alpha-AlF3 (space group R-3c), Hf on Al's site
functional: r2SCAN meta-GGA
remark: this charge state isn't settled
nearest-neighbour distance dNN of Hf (neighbour: F), charge +1: 1.95 Å
distance of the Hf atom from the lattice site, charge +1: 0.02 Å
nearest-neighbour distance dNN of Hf (neighbour: F), charge 0: 2.04 Å
distance of the Hf atom from the lattice site, charge 0: 0.00 Å
nearest-neighbour distance dNN of Hf (neighbour: F), charge -1: 1.93 Å
distance of the Hf atom from the lattice site, charge -1: 0.55 Å